crystal; case; theory; Ge-C distance (forming bond) [Å]; Ge-C Mayer bond order (forming bond)
transition state of the gas-phase ligand exchange Ni(CH2CHCH2)Cp + GeH4 → NiHCp + GeH3CH2CHCH2; along the triplet reaction coordinate; ωB97X-D3(BJ); 2.21; 0.62